IrY4Te2Se (P2/m) was studied in r2SCAN+rVV10, where its electric field gradient V_zz at Ir equals -11.8 ×10²¹ V/m², its EFG asymmetry parameter η at the Ir site equals 0.02, its Ir quadrupolar coupling magnitude equals 233 MHz and its highest-frequency Ir NQR line equals 117 MHz.
Within r2SCAN meta-GGA, Al2PdIrSr (P4/nmm) is found to have an electric field gradient V_zz at Ir of -11.2 ×10²¹ V/m² and an EFG asymmetry parameter η at the Ir site of 0.00.
PtPdSb4 (P21/c) was studied in r2SCAN meta-GGA, where its electric field gradient V_zz at Pt equals -6.22 ×10²¹ V/m² and its EFG asymmetry parameter η at the Pt site equals 0.28.
Within r2SCAN meta-GGA, IrZnF6 (P-31c) is found to have an electric field gradient V_zz at Ir of 45.5 ×10²¹ V/m² and an EFG asymmetry parameter η at the Ir site of 0.00.
Within r2SCAN meta-GGA, Ir4SrGe6 (I-42m) is found to have an electric field gradient V_zz at Ir of 11.7 ×10²¹ V/m² and an EFG asymmetry parameter η at the Ir site of 0.16.
AuCa2SrBa (P4/mmm) was studied in r2SCAN meta-GGA, where its electric field gradient V_zz at Au equals 20.3 ×10²¹ V/m², its EFG asymmetry parameter η at the Au site equals 0.00, its Au quadrupolar coupling magnitude equals 268 MHz and its highest-frequency Au NQR line equals 134 MHz.
Within r2SCAN meta-GGA, AlGaRh4Co2 (P4/mmm) is found to have an electric field gradient V_zz at Al of -0.09 ×10²¹ V/m², an EFG asymmetry parameter η at the Al site of 0.00, an Al quadrupolar coupling magnitude of 0.305 MHz and a highest-frequency Al NQR line of 0.091 MHz.
Pt3Co (Pmm2) was studied in r2SCAN meta-GGA, where its electric field gradient V_zz at Co equals 1.25 ×10²¹ V/m², its EFG asymmetry parameter η at the Co site equals 0.31, its Co quadrupolar coupling magnitude equals 12.7 MHz and its highest-frequency Co NQR line equals 2.70 MHz.
Within r2SCAN+rVV10, ZrAuTe2 (Amm2) is found to have an electric field gradient V_zz at Au of -7.14 ×10²¹ V/m², an EFG asymmetry parameter η at the Au site of 0.03, an Au quadrupolar coupling magnitude of 94.5 MHz and a highest-frequency Au NQR line of 47.3 MHz.
NiK2Br2Cl2 (Fmmm) was studied in r2SCAN+U+rVV10, where its electric field gradient V_zz at K equals 0.46 ×10²¹ V/m², its EFG asymmetry parameter η at the K site equals 0.24, its K quadrupolar coupling magnitude equals 0.667 MHz, its highest-frequency K NQR line equals 0.336 MHz, its electric field gradient V_zz at Ni equals 20.5 ×10²¹ V/m² and its EFG asymmetry parameter η at the Ni site equals 0.15.
Al2AuCo (P4/mmm) was studied in r2SCAN meta-GGA, where its electric field gradient V_zz at Au equals -12.2 ×10²¹ V/m² and its EFG asymmetry parameter η at the Au site equals 0.01.
SnIn2AuBa (Imm2) was studied in r2SCAN meta-GGA, where its electric field gradient V_zz at Au equals 4.23 ×10²¹ V/m² and its EFG asymmetry parameter η at the Au site equals 0.95.